First-principles data

Q: What does r²SCAN give for HfSi2 (space group No. 63)?
A: The formation energy is -0.48 eV/atom.

Q: What does r²SCAN give for ThSiSe (space group No. 129)?
A: The formation energy is -1.33 eV/atom.

Task: estimate the r²SCAN result for alpha-Ti3AlC2.
Answer: formation energy -0.88 eV/atom

Q: What does r2SCAN+rVV10 give for Sr2Si5N8 (space group No. 9)?
A: The formation energy is -1.44 eV/atom.

Task: estimate the r²SCAN result for Dy10TiSi9O34 (space group Cm).
Answer: formation energy -3.48 eV/atom

Q: What does HSE06+D3 give for WMo2Se2S12 (space group P312)?
A: The formation energy is -0.44 eV/atom.

Q: What does r²SCAN give for Sr3Sc4O9 (space group No. 146)?
A: The formation energy is -3.54 eV/atom.

Task: estimate the HSE06 result for Cu2BeSiTeS3 (space group Pc).
Answer: formation energy -0.60 eV/atom

Task: estimate the r²SCAN result for Rb2Sn2O3 (space group No. 166).
Answer: formation energy -1.57 eV/atom

Task: estimate the r²SCAN result for Sc4Mg3Si2 (space group No. 10).
Answer: formation energy -0.36 eV/atom

Task: estimate the HSE06 result for Ba2Ca2SnTe5 (space group No. 5).
Answer: formation energy -1.56 eV/atom

Q: What does r²SCAN give for Ni20GaSn2B6 (space group No. 225)?
A: The formation energy is -0.29 eV/atom.

Task: estimate the GGA-PBEsol result for RhZr24O47 (space group P1).
Answer: formation energy -3.41 eV/atom

Q: What does HSE06 give for BeZnSi2As4 (space group No. 5)?
A: The formation energy is -0.28 eV/atom.

Task: estimate the r²SCAN result for Sr5GdYAl(BO3)6 (space group No. 1).
Answer: formation energy -3.10 eV/atom

Q: What does GGA-PBEsol give for CsFeO2 (space group No. 198)?
A: The formation energy is -1.53 eV/atom.